DFT results

| compound | space group | system | theory | cell volume per atom [Å³/atom] |
|---|---|---|---|---|
| GaAlSb2 | P3m1 | - | PBEsol+D3(BJ) | 27.9 |
| BaCaTi2O6 | Amm2 | +1% biaxial strain in the (001) plane | DFT-PBE | 12.8 |